First-principles data

| Crystal | Space group | System | Method | Remark | E_vac − E_VBM [eV] | measured |
|---|---|---|---|---|---|---|
| Ag1 Ga1 S4 Zn2 | - | (100) film, ~11 Å thick ({110} of the parent tetragonal lattice), outermost S replaced by Se | r2SCAN meta-GGA | - | 6.0 | - |
| Sn5STe4 | R-3m | (11-20) surface, 8.8 Å film | DFT (PBEsol) | - | 4.5 | - |
| rhombohedral Br1 F2 Rb1 | R-3m | (11-20)-oriented surface, 9.1-Å-thick slab | HSE06 hybrid DFT | - | 7.0 | - |
| tetragonal Mg1 Se2 Zn1 | I-42d | (110)-oriented surface, 4.1-Å-thick slab | HSE06 hybrid DFT | - | 6.8 | - |
| Cu2O | Pn-3m | (311) surface, 6.4 Å film | r2SCAN meta-GGA | - | 4.8 | Cu2O (Pn-3m): ionisation energy 5.15 eV (photoemission threshold) |
| monoclinic Cu2 Hf1 S3 | P21/m | (100)-oriented surface, 12.1-Å-thick slab | SOGGA | - | 4.8 | - |
| orthorhombic calcium ferrate(IV) | - | (100)-oriented surface, 5.3-Å-thick slab | r²SCAN+SOC | - | 6.1 | - |
| monoclinic Fr1 Te2 V1 | C2/c | (001)-oriented surface, 5.6-Å-thick slab | PBEsol+SOC | - | 4.4 | - |
| CsPdCl3 | Ibam | (010) surface, 13.6 Å film | TASK | - | 5.7 | - |
| monoclinic Ba1 I2 O6 | C2/c | (110)-oriented surface, 12.3-Å-thick slab | sX-LDA | - | 7.6 | - |
| rhombohedral disodium hexachloropalladate | R-3 | sheet, 1-layer | HSE06+D3 | - | 8.9 | - |
| KBiS2 | P-3m1 | (11-20) surface, 8.1 Å film | HLE17 | - | 5.7 | - |
| orthorhombic Ag1 Rb2 Se4 V1 | Fddd | (100)-oriented surface, 7.4-Å-thick slab | HSE06 hybrid DFT | doubtful | 3.9 | - |
| monoclinic Ag1 Au1 K2 S2 | C2/m | (010)-oriented surface, 12.6-Å-thick slab | HSE06 hybrid DFT | - | 5.2 | - |
| trigonal F6 Li1 Rb1 Rh1 | P312 | (11-20)-oriented surface, 10.5-Å-thick slab | HSE06 hybrid DFT | - | 7.7 | - |
| monoclinic Ba1 F1 Sb1 Se2 | P21/c | sheet, 2-layer-thick film | HSE06+D3 | - | 6.1 | - |